Calculated properties

heavily titanium-doped ZnO (P63mc, 6.25% of the zinc replaced, 2.6×10²¹ dopant atoms/cm³), periodic array of neutral dopants, undoped r2SCAN lattice, site symmetry m, no SOC by HSE06 on r²SCAN geometries (remark: not checked against measurements; another form is close in energy, and other methods may prefer it) -> centre energy of the second-lowest majority-spin Ti d band in the conduction band relative to E_v 5.19 eV, bottom of the second-lowest Ti d level in the conduction band in the majority-spin channel, referenced to the valence band maximum 5.12 eV, E_top of the second-lowest majority-spin Ti d conduction-band level − E_VBM 5.24 eV, occupation of the second-lowest resonant Ti d level in the conduction band, spin-majority channel 0.0 %, fraction of the second-lowest majority-spin Ti d conduction-band state localized on Ti 83 %